Simulation summary

Crystal & Symmetry & System & Theory & Remark & Result & measured \\
\hline
Al2In3P4As(100) & C2 & 9.1 Å thick film & mTASK & - & conduction band minimum below the vacuum level 3.30 eV & - \\
SnGeSi4 & P-3m1 & In substituting for Sn, 1 in 6 & r2SCAN & - & a-axis lattice constant 3.978 angstrom; cell length c 19.87 angstrom; average bond length at the dopant site (4 nearest neighbors) 2.554 angstrom; relative change in volume per atom -0.204 % & - \\
InPd4Y5(110) & P4/mmm & 4.9 Å thick film & HSE06 & doubtful & N(E) within ~0.2 eV of EF 0.477 states/eV per atom & - \\
OsBiSe & P21/c & (010) surface, 16.0 Å film & WC & doubtful: it includes the strain energy of another functional's geometry & surface energy 1.09 J m-2 & - \\
CoNb4As(101) & P4/mcc & 5.9 Å thick film & HSE06 & doubtful: it includes the strain energy of another functional's geometry & surface energy 2.28 J m-2 & - \\
In3Ga2PAs4 & Cm & - & PBEsol & - & Voigt–Reuss–Hill shear modulus 32.87 GPa; E_VRH 83.84 GPa; Voigt-Reuss-Hill Poisson ratio ν_VRH 0.275; Vickers hardness (empirical model) 4.963 GPa; aggregate compressional wave velocity VP 4.454 km s⁻¹; S-wave velocity of the polycrystalline material 2.479 km s⁻¹ & - \\
antimony thiophosphate(110) & C2221 & 10.9 Å thick film & SCAN & doubtful: it includes the strain energy of another functional's geometry & surface energy -0.12 J m-2 & - \\
NiRb2Sb2 & Cmcm & - & HISS+SOC & - & computed lowest direct band-gap energy E_dir 1.736 eV; orientationally averaged effective hole mass (harmonic average) 0.845 m_0 & - \\
Sn2Zn2Cu4Se3STe4 & Cm & - & HSE06 & doubtful: it includes the strain energy of another functional's geometry & formation enthalpy -0.41 eV per atom & - \\
BaTiO3 & Pm & neutral O vacancy (next to 2 Ti), 30-atom cell & PBE0 & doubtful: the moment doesn't fit the electron count, so bands are partly filled on this k-mesh & computed widest band gap in the vicinity of the Fermi level 2.430 eV; computed occupied-unoccupied gap 0.000 eV; net spin magnetisation per cell 1.5 Bohr magnetons; maximum local spin moment 0.360 Bohr magnetons & undoped BaTiO3 (phase not stated): band gap = 3.41 eV (polycrystal, thermal gap extrapolated to 0 K from high-temperature redox enthalpies, high-temperature equilibrium conductivity) \\
Pd2SnSe3 & P-3m1 & - & PBEsol & - & N(E) within ~0.4 eV of EF 0.494 states/eV per atom; Voigt–Reuss–Hill shear modulus 24.18 GPa; E_VRH 64.75 GPa; stiffness matrix element C11 100.9 GPa; stiffness matrix element C12 53.58 GPa; stiffness matrix element C13 53.52 GPa & - \\
Al9CuNi2Pt3 & P3m1 & gold substituting for platinum (Au_Pt) (site 1 of 3), sublattice concentration 1/9 & r2SCAN & - & substitutional energy 1.62 eV & - \\
MnRaSbF & P4/nmm & - & HSE03 & not the ground state & net magnetic moment μ 1.21 Bohr magnetons per atom & - \\
VTe2 & P-3m1 & Mn substituting for V, 1 in 9 & rVV10 & - & a-axis lattice constant 3.758 angstrom; cell length c 6.512 angstrom; average bond length at the dopant site (6 nearest neighbors) 2.691 angstrom; relative change in volume per atom 0.021 % & - \\
Bi2MgBa2(100) & Cmc21 & 5.0 Å thick film & MS-PBEl & - & conduction band minimum below the vacuum level 1.48 eV & - \\
CuAgK2F6 & I4/mmm & neutral potassium monovacancy (V_K), 30 atoms per supercell & PBEsol+DMFT & - & largest long-lived d-shell local moment in the paramagnetic state 0.691 Bohr magnetons; max. instantaneous d moment 0.987 Bohr magnetons & - \\